Calculated properties

With DFT-PBEsol, we obtain for ordered K0.5Rb0.5AlTe2 (P2/m) a volume per atom of 35.7 Å³/atom.
Calculations on Pb3Sn3Se2Te4 (C2/m) with SevenNet-0 (machine-learned potential) yield a volume per atom of 32.4 Å³/atom.
With r2SCAN+SOC, we obtain for ScPt8 (I4/mmm) a volume per atom of 15.5 Å³/atom.
Calculations on Ga2SiS (I-42d) (+2% uniaxial strain along [100]) with DFT-HSE06 yield a volume per atom of 21.9 Å³/atom.